Computed values

## low-cristobalite SiO2(101) (single-silanol coverage: 4.9 nm⁻²), band of the O-H stretch of hydrogen-bonded OH bonded to Hf and Si (one mode per cell) at the reacting site after the step Hf-O-H* + InMe3 → Hf-O-InMe2* + CH4 (earlier: HfCl4 binds at O-H and loses Cl as HCl, then H2O replaces the grafted group's Cl with OH, releasing HCl (three times)), 1.6 nm² cell
PBEsol results
remark: not checked against measurements; noisy force constants; the product may have lower forms; rough, from few k-points
infrared intensity per cell, sum of the two in-plane polarizations: 340 km/mol